O_i in amorphous InGaZnO4 with a low mass density of 5.53 g/cm³, at a site where it rests at charge 0 as a peroxide ion, with O bonded to Ga at 1.91 Å, Zn at 2.02 Å, and O bonded to Zn at 1.90 Å, In at 2.20 Å, Fermi level at the conduction band minimum, against ½O2 / DFT-r2SCAN (remark: a learned potential made the glass; not checked against measurements, and a related check on crystals missed; a single hole may be bound too weakly; one site in one model; includes a lasting rearrangement of the glass; a lower form of another sort isn't counted) / formation energy (charge -1) 0.12 eV
pair of neutral Si and Sr atoms in vacuum, lowest electronic state found, classical scattering, repulsive part of the potential, vs. center-of-mass energy / scalar-relativistic CCSD(T) (remark: not checked against measurements) / momentum-transfer cross section (at 100 eV) 4.00 Å² / momentum-transfer cross section (at 300 eV) 2.26 Å² / momentum-transfer cross section (at 1000 eV) 1.07 Å² / momentum-transfer cross section (at 3000 eV) 0.499 Å²